DFT results

* N on O's site in amorphous InGaZnO4, at an O site originally bonded to Ga at 1.81 Å, Zn at 2.00 Å, In at 2.10 Å: DD-PBE0 (remark: a learned potential made the glass; not checked against measurements, and a related check on crystals missed; a single hole may be bound too weakly; one site in one model) (0/+) CTL below the CBM 1.06 eV, (-/0) CTL below the CBM 1.13 eV, (0/+) CTL above the VBM 2.24 eV, (-/0) CTL above the VBM 2.17 eV